Calculations on Ba2La3As4 (space group R-3m) with r2SCAN meta-GGA yield a density of 5.00 g/cm³, an energy above competing phases of 31 meV/atom, a cohesive energy of 4.61 eV/atom and a states at Fermi level of 0.24 per eV per atom.
With r2SCAN meta-GGA, we obtain for NaLiBeF$_{4}$ (space group P6$_{3}$) a density of 2.24 g/cm³, an energy above competing phases of 54 meV/atom and a cohesive energy of 4.66 eV/atom.